Simulation summary

Formula & Symmetry & Functional & Result \\
\hline
ScHSe & No. 187 & r2SCAN shifted to the HSE06 gap & refractive index in the long-wavelength limit 3.20; optical dielectric constant 10.3; index of refraction at 589 nm 3.55; long-wavelength refractive-index anisotropy 0.013; birefringence Δn at 589 nm 0.164; absorption threshold for vertical transitions at α = 1 μm⁻¹ 1.49 eV \\
Cs$_2$BeCrSe$_4$ & No. 70 & r2SCAN+rVV10 shifted to the HSE06 gap & refractive index in the long-wavelength limit 2.26; optical dielectric constant 5.11; index of refraction at 589 nm 2.25; long-wavelength refractive-index anisotropy 0.322; birefringence Δn at 589 nm 0.663; absorption threshold for vertical transitions at α = 1 μm⁻¹ 1.53 eV \\
Na$_3$LaY$_2$Se$_6$ & No. 12 & r2SCAN+rVV10 shifted to the HSE06 gap & refractive index in the long-wavelength limit 2.35; optical dielectric constant 5.51; index of refraction at 589 nm 2.50; long-wavelength refractive-index anisotropy 0.121; birefringence Δn at 589 nm 0.159; V-number 11 \\
SrBiCuS$_3$ & No. 62 & r2SCAN shifted to the HSE06 gap & refractive index in the long-wavelength limit 2.83; optical dielectric constant 8.03; index of refraction at 589 nm 3.20; long-wavelength refractive-index anisotropy 0.079; birefringence Δn at 589 nm 0.183; absorption threshold for vertical transitions at α = 1 μm⁻¹ 2.27 eV \\
hexagonal BaTcO$_3$ & - & r2SCAN shifted to the HSE06 gap & refractive index in the long-wavelength limit 2.50; optical dielectric constant 6.25; index of refraction at 589 nm 2.71; long-wavelength refractive-index anisotropy 0.155; birefringence Δn at 589 nm 0.209; V-number 7.1 \\
Magnéli phase Ti$_9$O$_{17}$ & - & r2SCAN+U shifted to the HSE06 gap & refractive index in the long-wavelength limit 2.59; optical dielectric constant 6.70; index of refraction at 589 nm 2.13; long-wavelength refractive-index anisotropy 0.463; birefringence Δn at 589 nm 0.595; absorption threshold for vertical transitions at α = 1 μm⁻¹ 1.32 eV \\
Bi$_4$MnS$_7$ & No. 12 & r2SCAN+rVV10 shifted to the HSE06 gap & refractive index in the long-wavelength limit 3.38; optical dielectric constant 11.4; index of refraction at 589 nm 4.09; long-wavelength refractive-index anisotropy 0.356; birefringence Δn at 589 nm 0.606; absorption threshold for vertical transitions at α = 1 μm⁻¹ 2.10 eV \\
CaYCuSe3 & Cmcm & r2SCAN shifted to the HSE06 gap & refractive index in the long-wavelength limit 2.61; optical dielectric constant 6.79; index of refraction at 589 nm 2.84; long-wavelength refractive-index anisotropy 0.052; birefringence Δn at 589 nm 0.059; absorption threshold for vertical transitions at α = 1 μm⁻¹ 2.51 eV \\
Rb$_2$Y$_2$Se$_3$S & No. 156 & r2SCAN+rVV10 shifted to the HSE06 gap & refractive index in the long-wavelength limit 2.22; optical dielectric constant 4.93; index of refraction at 589 nm 2.34; long-wavelength refractive-index anisotropy 0.085; birefringence Δn at 589 nm 0.115; V-number 13 \\
BeHBr & No. 36 & r2SCAN+rVV10 shifted to the HSE06 gap & refractive index in the long-wavelength limit 1.81; optical dielectric constant 3.27; index of refraction at 589 nm 1.84; long-wavelength refractive-index anisotropy 0.142; birefringence Δn at 589 nm 0.151; V-number 40 \\
FePaOsO6 & C2/c & r2SCAN+U shifted to the HSE06 gap & refractive index in the long-wavelength limit 2.45; optical dielectric constant 5.99; index of refraction at 589 nm 2.66; long-wavelength refractive-index anisotropy 0.293; birefringence Δn at 589 nm 0.359; absorption threshold for vertical transitions at α = 1 μm⁻¹ 2.74 eV \\
CsK$_2$PuO$_5$ & No. 71 & r2SCAN shifted to the HSE06 gap & refractive index in the long-wavelength limit 1.93; optical dielectric constant 3.73; index of refraction at 589 nm 2.02; long-wavelength refractive-index anisotropy 0.015; birefringence Δn at 589 nm 0.055; V-number 12 \\